With SevenNet-l3i5 (machine-learned potential), we obtain for TaNb3Co8 (R3m, no. 160) (+1.6% uniaxial strain along [0001]) a strain energy of 2.144 meV per atom and a uniaxial stress (tension positive) of 3.356 GPa.
With r²SCAN, we obtain for Hg2GeSe4 (I-4) (+0.5% biaxial strain in the (100) plane) a strain energy of 0.127 meV per atom and an average in-plane stress (σxx + σyy)/2 (tensile > 0) of 0.193 GPa.